At the r²SCAN+U level, Cs₂NaVF₆ (space group R3̄m, rhombohedral) shows a heat of formation of -3.18 eV/atom.
At the r2SCAN meta-GGA level, SrGa₂N₂ (space group R3̄m, rhombohedral) shows a heat of formation of -0.58 eV/atom.
According to r2SCAN meta-GGA, Hf₂MnIr (space group P4/mmm, tetragonal) has a heat of formation of -0.59 eV/atom.
According to HSE06+D3, platinum(IV) oxide (PtO₂) (space group Pbcn, orthorhombic) has a heat of formation of -0.42 eV/atom. As measured, PtO2 (phase not stated) has a formation enthalpy of -0.4605 eV/atom.
According to r2SCAN meta-GGA, Ti₄ReAl₃ (space group I4/mmm, tetragonal) has a heat of formation of -0.41 eV/atom.
At the r2SCAN meta-GGA level, CaAu₄In (space group Cmmm, orthorhombic) shows a heat of formation of -0.46 eV/atom.
According to DFT (PBE), strontium phosphide (Sr₃P₂) (space group P3̄m1, trigonal) has a heat of formation of -1.06 eV/atom. In the lab, Sr3P2 (phase not stated) shows a formation enthalpy of -160.03 kcal/mol, or -1.3879 eV/atom (298 K).
At the r²SCAN+U level, NiCoCl₄ (space group P2/m, monoclinic) shows a heat of formation of -1.00 eV/atom.
According to r²SCAN+rVV10, BaCa2P2 (space group P-3m1) has a heat of formation of -1.36 eV/atom.
At the r2SCAN meta-GGA level, ZnFe2Te4 (space group I-42m) shows a heat of formation of -0.14 eV/atom.
According to DFT (PBE), Cs₂MnSnTe₄ (space group I4̄2m, tetragonal) has a heat of formation of -0.57 eV/atom.
According to r²SCAN+U, terbium chromate(V) (TbCrO₄) (space group I4₁/amd, tetragonal) has a heat of formation of -2.81 eV/atom.
At the r2SCAN meta-GGA level, BaMn₂ThO₆ (space group P4/mmm, tetragonal) shows a heat of formation of -2.90 eV/atom.
According to r²SCANh, CaY₂S₄ (space group Pnma, orthorhombic) has a heat of formation of -2.47 eV/atom.
At the DFT (PBE) level, manganese disulfide (MnS₂) (space group Pa3̄, cubic) shows a heat of formation of -0.45 eV/atom. In the lab, MnS2 (hauserite, Pa-3) shows a formation enthalpy of -223.8 kJ/mol (298.15 K).
According to HSE06 hybrid DFT, Tl₂Sn(BO₃)₂ (space group R3̄m, rhombohedral) has a heat of formation of -1.78 eV/atom.